Crystal  Symmetry  Functional  Static permittivity  experiment
Pb2BrCl3  R3m, #160  r2SCAN+rVV10  29  -
SiO2  I-4m2  r2SCAN+rVV10  4  SiO2 (amorphous, vitreous silica): static permittivity 3.8 (293 K)
NaBeF3  C2/c  r2SCAN+rVV10  5  -
LaPS  Pnma  r2SCAN+rVV10  16  -
LiLuZnF6 (lithium lutetium zinc fluoride)  P312, #149  r2SCAN  8  -
BeP2O6  I41/a  r2SCAN+rVV10  4  -
LuHfO3F  P-1, #2  r2SCAN  14  -
CaF2 (calcium fluoride)  Fm-3m, #225  r2SCAN  7  static permittivity 6.79 (fluorite, at radio frequency)
Ag2PbBr4 (silver lead bromide)  I4/mmm, #139  r2SCAN  24  -
KBaVO4 (potassium barium vanadium oxide)  Pnma, #62  r2SCAN  11  -
LaBiNb2O8 (lanthanum bismuth niobium oxide)  P2, #3  r2SCAN  50  -
Tl3HgBr5  P4/mmm  r2SCAN+rVV10  40  -